Simulation summary

La3Pt4 (R-3, No. 148) | AM05 | D(E) averaged from about 0.4 eV below to about 0.4 eV above EF: 0.500 states/eV per atom
BaCaSn (Pnma), (001) surface, 14.3 Å film | HSE03 (remark: doubtful: it includes the strain energy of another functional's geometry) | surface energy: 0.56 J m-2